GaAl5 (space group P-6m2), (11-20) surface, 5.7 Å film
functional: HSE
density of states within about 0.2 eV of the Fermi level: 0.314 states/eV per atom

Cr3V13 (space group Amm2), neutral vanadium vacancy defect (site 5 of 7), supercell of 32 atoms
functional: HSE12s
density of states within about 0.4 eV of the Fermi level: 0.964 states/eV per atom

PdCoZr4 (space group P4/mcc)
functional: PET-OMat-S (machine-learned potential)
volume: 19 Å³/atom

Ni2MgAsO6 (space group R3), Te incorporated on the As sublattice, 1 out of 4
functional: OFR2
remark: doubtful: it includes the strain energy of another functional's geometry
substitution energy: 1.0 eV

AlCuPd2 (space group Pmmm)
functional: HSEsol
computed band gap: 0.0 eV

CuRbCl3 (space group I4/mmm), (1 0 0) surface, 10.2 Å slab
functional: LDA
remark: doubtful: it includes the strain energy of another functional's geometry
surface energy: 0.3 J/m2

SnNi2Y5 (space group Fmmm), neutral Y vacancy defect (14-fold site), supercell of 32 atoms
functional: HISS
density of states within about 0.4 eV of the Fermi level: 0.747 states/eV per atom

PdMoTi2 (space group Fm-3m)
functional: r²SCAN
lattice constant a: 6.266 Å
density: 8.049 g/cm³
mean distance to the nearest neighbour: 2.713 Å
shortest distance between two atoms: 2.713 Å

MoWRh4 (space group P-1)
functional: r²SCAN+SOC
remark: doubtful: it includes the strain energy of another functional's geometry
formation energy: -0.2 eV/atom

SnCdCu2Se2Te2 (space group Fmm2)
functional: GGA-PBEsol
volume: 27 Å³/atom

AlFe2 (space group P-3m1), (0001) surface, 5.1 Å slab
functional: LDA
remark: doubtful
surface energy: 2.3 J/m2

B2 PtAl (space group Pm-3m)
functional: r²SCAN
density of states within about 0.4 eV of the Fermi level: 0.315 states/eV per atom

MgS2C2O6F6 (space group R-3), 2D sheet, 2L
functional: vdW-DF-cx
ionization potential: 8.1 eV

Al12MoW2Ti (space group Pmm2), neutral Mo antisite on the W site (site 2 of 2), supercell of 32 atoms
functional: r²SCAN
mean outward shift of the defect site's first shell of neighbours: 0.014 Å
largest shift of a host atom: 0.090 Å

ZnGeO3 (space group Pnma)
functional: MACE-MPA-0 (machine-learned potential)
bulk modulus: 191 GPa

BiCaO2I (space group Cmcm), (1 1 0) surface, 5.2 Å slab
functional: r²SCAN+rVV10
electron affinity: 1.8 eV